Crystal; Symmetry; Case; Theory; Remark; Result
HfN (hafnium(III) nitride); P63/mmc, #194; (11-20) slab, 7.9 Å thick film; DFT-PBEsol; -; surface energy γ 2.8 J/m²
intermetallic BaPdSn; P213, #198; neutral tin self-interstitial, 24-atom supercell, referenced to the pure elements; DFT-HSE06; doubtful: it includes the strain energy of another functional's geometry; formation energy 1.0 eV
scheelite-type barium tungsten oxide; I41/a, #88; ruthenium substitutional on tungsten, 1 in every 8 substituted; DFT-r2SCAN; doubtful; calculated largest Eg near the Fermi energy 1.733 eV
indium gallium sulfide In3Ga3S8; Imm2, #44; neutral sulfur vacancy (site 4 of 4), 28-atom host supercell; optPBE-vdW; doubtful: the average over energy may be far from the value at the Fermi level itself, and can even change the other way; DOS near EF (about ±0.4 eV) 0.206 states/eV per atom